Simulation summary

Task: estimate the B3LYP-D4/C-PCM result for the third transition state in the aqueous oxidation of the Ge-Si bond of Ge(OH)3-SiH3 (a cluster model of SiGe) by H2O2 with NH3 (3 further explicit waters, etchant at 1 mol/L, its parts already together, multistep oxidation; at this point: Ge-O forms, O-O breaks and 2 H transfers).
Answer: length of the Ge–Si bond to the leaving group 2.942 Å, imaginary frequency magnitude 420 cm^-1, incipient Ge–O bond length 2.464 Å and entering group–reaction centre–leaving group angle 35 degrees